| crystal | case | functional | remark | result |
|---|---|---|---|---|
| COH* dissociation into OH* and C* on the N/Ti-terminated TiN(100) surface | - | harmonic transition-state theory on RPBE//rev-vdW-DF2 | - | base-10 logarithm of the forward reaction rate constant in s⁻¹ at 200 °C 8.8; base-10 logarithm of the forward reaction rate constant in s⁻¹ at 300 °C 9.5; base-10 logarithm of the forward reaction rate constant in s⁻¹ at 400 °C 10.0; common logarithm of the rate constant of the back reaction in s⁻¹ per site, at 300 °C and unit coverages 2.1 |
| HCOOH(ads) → CHOH(ads) + O(ads) on Rh(111) at a CO precoverage of 9.9 nm⁻² | periodic surface cell of 1.01 square nanometres | harmonic transition-state theory on r2SCAN+rVV10//rev-vdW-DF2 | the same calculation in rev-vdW-DF2 missed its lab check on clean surfaces' barriers; the barrier may be too high, as the path starts above the reactants' lowest state; the slab's lower magnetic state isn't used | base-10 logarithm of the forward reaction rate constant in s⁻¹ at 200 °C -9.2; base-10 logarithm of the forward reaction rate constant in s⁻¹ at 300 °C -5.6; base-10 logarithm of the forward reaction rate constant in s⁻¹ at 400 °C -3.1; common logarithm of the rate constant of the back reaction in s⁻¹ per site, at 300 °C and unit coverages 3.1; log10 of the reactive sticking coefficient at 300 °C, neglecting site blocking by the layer -12.7 |